First-principles data

crystal, symmetry, functional, result
Zn2Ta2Mo3N8, Cmcm, DFT-r2SCAN, density 9.53 g/cm3; atomization energy per atom 5.67 eV per atom
NiRuAl2, Fm-3m, r2SCAN with the RPA's correction, average vacancy-set energy with RPA correction 1.13 eV
Mg2MnNi2Cu(010), #63, DFT-r2SCAN, surface energy σ 1.50 J/m2
CaZr4O9, C2/m, DFT-r2SCAN, density 5.24 g/cm3; E_compound − E_competing phases 102 meV/atom; atomization energy per atom 7.19 eV per atom